First-principles data

With PBEsol+D3(BJ), we obtain for a two-dimensional structure of Sb₂SeTe₂ (R3m) (2 layers) (remark: doubtful) an E_vac − E_CBM of 4.2 eV.

Calculations on the (110) surface of B2 HfRu (Pm-3m) (11.4 Å film) with PET-OMat-S (machine-learned potential) yield an E_surf of 2.2 J/m^2.

Calculations on a (100)-oriented surface of Co₂HfSi₂ (I4/mmm) (5.5 Å film) with PBE yield an electronic density of states near the Fermi level (within about 0.2 eV) of 1.022 states/eV per atom.

Calculations on a two-dimensional structure of ordered In₀.₅Ga₀.₅Se (P6₃mc) (1 layer) with optB86b-vdW (remark: doubtful: it includes the strain energy of another functional's geometry) yield a formation energy per atom of -0.4 eV per atom.

Calculations on the (001) surface of TiTa2N3 (I4/mmm) (13.0 Å film) with r2SCAN (remark: doubtful: it includes the strain energy of another functional's geometry) yield an E_surf of 1.0 J/m^2.

Calculations on a two-dimensional structure of HfSTe (P3m1) (2 layers) with PBE+D3(BJ) yield a cleavage energy of 0.4 J/m^2.

Calculations on a neutral Cu vacancy in IrCuAl4 (R-3m) (24-atom cell, from the pure elements) with PET-MAD-S 1.6 (machine-learned potential) yield an energy of formation of 1.4 eV.

Calculations on a Bi-on-Mn substitution in MnCr₂S₄ (manganese thiochromite) (I4₁/amd) (1 in 4) with PBEsol (remark: doubtful: the moment doesn't fit the electron count, so bands are partly filled on this k-mesh) yield a cell spin magnetic moment of 9.665 Bohr magnetons and a largest on-site spin moment of 3.887 Bohr magnetons.